DFT results

compound  system  functional  remark  result
SnCl4 adsorbed on OH-terminated amorphous Al2O3 (7.2 OH nm⁻²)  molecularly adsorbed at 0.90 per nm²  HSE06-D3//r2SCAN+rVV10  not checked against measurements; one small patch, and a learned potential made the glass; the surface is metastable, as it has a lower form  adsorption energy (negative if bound) -1.65 eV
ruthenium–gold neutral-atom pair in isolation  b = 0 trajectory on the lowest electronic state found, as a function of relative translational energy  scalar-relativistic LDA  not checked against measurements  distance of closest approach (at 1000 eV) 0.737 Å; distance of closest approach (at 3000 eV) 0.541 Å
Co(CH2CHCH2)(a) → Co(CH2CHCH)(a) + H(a) on CoSi(100)-Co/Si  -  RPBE//rev-vdW-DF2  -  activation barrier from the adsorbed reactant 0.73 eV
otherwise hydrogen-covered silicon (001)-(2×1) surface  reaction SiH2* → Si* + H2(g) (elimination from an adsorbed fragment; the group's H leaves with one of its own H atoms) bridging the two atoms of one dimer (Si and Si), 2.36 nm² surface cell  HSE06-D3(BJ)//r2SCAN+rVV10 with a ωB97M-V cluster correction  not checked against measurements; a higher saddle may lie on the way  activation barrier 2.03 eV; reverse barrier (from an intermediate) 1.47 eV